Computed values

Formula & Symmetry & Case & Functional & Remark & ⁹¹Zr anisotropic hyperfine coupling constant b (A∥ = a + 2b) [MHz] \\
\hline
monoclinic ZrO$_{2}$ & P2$_{1}$/c, no. 14 & defect pair of a magnesium-on-zirconium substitution and an oxygen vacancy, charge +1, spin 1/2, on the O site with 3 Zr at a mean 2.09 Å, about C1 symmetry, nucleus: Zr with 7 O at 2.03 to 2.27 Å, 2.21 Å from the atom with the most spin & DD-PBE0 on HSE06 geometries & this charge is never the stable one; the isotropic part lacks core polarization & 0.40 \\